Na2Mn3O7 (space group P-1, triclinic); r2SCAN+U; elastic constant (C45): 35.9 GPa; elastic constant (C46): -2.5 GPa; elastic constant (C56): -0.8 GPa
Sc3CS2 (space group Immm); r²SCAN; elastic constant (C44): 79.1 GPa; elastic constant (C55): 98.1 GPa; elastic constant (C66): 79.7 GPa
hafnium oxide (HfO2) (space group Pbca, orthorhombic); r²SCAN; elastic constant (C11): 412 GPa; elastic constant (C12): 195 GPa; elastic constant (C13): 172 GPa; elastic constant (C22): 320 GPa; elastic constant (C23): 102 GPa; elastic constant (C33): 394 GPa
Ca3AlN3 (space group P21/c, monoclinic); r²SCAN; elastic constant (C44): 64.8 GPa; elastic constant (C55): 66.4 GPa; elastic constant (C66): 37.0 GPa; elastic constant (C15): 5.9 GPa; elastic constant (C25): 6.2 GPa; elastic constant (C35): -6.6 GPa
C7H5O2I (space group P21, monoclinic); r2SCAN+rVV10; elastic constant (C11): 14.6 GPa; elastic constant (C12): 10.4 GPa; elastic constant (C13): 8.3 GPa; elastic constant (C22): 22.4 GPa; elastic constant (C23): 16.4 GPa; elastic constant (C33): 31.6 GPa
ZrTi2Fe9 (space group R-3m); r²SCAN; elastic constant (C11): 285 GPa; elastic constant (C12): 94.8 GPa; elastic constant (C13): 82.5 GPa; elastic constant (C33): 303 GPa; elastic constant (C44): 82.7 GPa; elastic constant (C14): 11.1 GPa
YZr2Ni (space group P4mm, tetragonal); r²SCAN; elastic constant (C11): 165 GPa; elastic constant (C12): 36.5 GPa; elastic constant (C13): 58.2 GPa; elastic constant (C33): 115 GPa; elastic constant (C44): 37.0 GPa; elastic constant (C66): 23.2 GPa
LiFeF4 (space group C2/c, monoclinic); r2SCAN+U; elastic constant (C44): 58.5 GPa; elastic constant (C55): 11.4 GPa; elastic constant (C66): 27.1 GPa; elastic constant (C15): 1.1 GPa; elastic constant (C25): -2.9 GPa; elastic constant (C35): -6.4 GPa
ErCuSi (space group P63/mmc); r²SCAN; elastic constant (C11): 230 GPa; elastic constant (C12): 61.5 GPa; elastic constant (C13): 72.6 GPa; elastic constant (C33): 117 GPa; elastic constant (C44): 67.0 GPa
ZnH2Se2O8 (space group P21/c); r²SCAN; elastic constant (C44): 18.0 GPa; elastic constant (C55): 16.5 GPa; elastic constant (C66): 27.2 GPa; elastic constant (C15): -0.6 GPa; elastic constant (C25): 2.6 GPa; elastic constant (C35): -2.5 GPa
YZrCo2Zn (space group Imm2, orthorhombic); r²SCAN; elastic constant (C44): 21.5 GPa; elastic constant (C55): 49.8 GPa; elastic constant (C66): 52.0 GPa
scandium thiophosphate (ScPS4) (space group P-1, triclinic); r2SCAN+rVV10; elastic constant (C44): 6.9 GPa; elastic constant (C55): 10.3 GPa; elastic constant (C66): 20.4 GPa; elastic constant (C14): 1.6 GPa; elastic constant (C15): -4.8 GPa; elastic constant (C16): -19.7 GPa